Simulation summary

compound; system; method; remark; thermodynamic transition level ε(0/-2) relative to the 4H-SiC valence band maximum [eV]
interstitial O near the interface of SiO2 on the polar faces of 4H-SiC (model 3); 0.3 Å into the 4H-SiC from interface 1, the Si face, (0001), of 4H-SiC against SiO2, bonded to 2 Si at charge 0, bonded to 2 Si at charge -2; HISS; "one site in one model; the defect moves or rebonds away from this site; its depth differs with its charge; the same calculation in HSE06 missed its lab check"; 2.05